DFT results

PET-OMat-S (machine-learned potential) gives fergusonite LuNbO4 (on the lattice of DyNbO4) a bulk modulus of 115 GPa.

MACE-MPA-0 (machine-learned potential) gives Ag6TaNbS8 (space group P-4m2) a bulk modulus of 21 GPa.